Simulation summary

compound  space group  method  remark  result  experiment
Na4RuN3  Cc  r²SCAN  -  formation energy per atom -0.14 eV atom⁻¹  -
monoclinic HgAs2  C2/m  r2SCAN+rVV10  -  average partial charge on mercury by Bader partitioning 0.07 e; average partial charge on arsenic by Bader partitioning -0.03 e  -
cubic Tl2TiCl6  Fm-3m  r2SCAN+rVV10  -  formation energy per atom -1.68 eV atom⁻¹  formation enthalpy = -1330 kJ/mol
monoclinic Ca3S2Cl2  C2/m  r2SCAN+rVV10  -  Ca–S nearest-neighbor distance 2.75 angstrom; Ca–Cl nearest-neighbor distance 2.80 angstrom  -
hexagonal CaInGa  P-6m2  r²SCAN  -  bulk modulus K 50 GPa  -
Mg2Pt5Au  Pbam  r²SCAN  -  density of states at the Fermi level with spin-orbit coupling 0.83 per eV per atom  -
monoclinic SrHfF6  P21/c  r²SCAN  -  average partial charge on strontium by Bader partitioning 1.77 e; average partial charge on hafnium by Bader partitioning 2.92 e; average partial charge on fluorine by Bader partitioning -0.78 e  -
tetragonal CaPt2Zn2  I4/mmm  r²SCAN  -  cell volume per atom 18.3 A^3/atom  -
orthorhombic Ca2ZnSnO5  Cmc21  r2SCAN+SOC  -  energy separation of the spin-split valence bands 0.00 meV; conduction-electron spin splitting 0.00 meV  -
SrP  P-62m  r2SCAN+rVV10  -  electron effective mass in the ab plane 1.1 m_0; electron m* (∥ c) 0.14 m_0  -
orthorhombic YMnAl2  Cmcm  r²SCAN  metallic, and in good metals electrons carry most of the heat  Pugh's ratio B/G 1.36; longitudinal elastic wave velocity (v_l) 6.06 km s⁻¹; sound velocity v_T (shear mode) 3.69 km s⁻¹; average acoustic velocity 4.08 km s⁻¹; characteristic Debye temperature Θ 452 K; glass limit of κ_lat 1.0 W/mK  -
tetragonal CaAu6Ge2  P4/mmm  r²SCAN  -  resistivity–mean free path product along the worst axis 16.5 ×10⁻¹⁶ Ω m²  -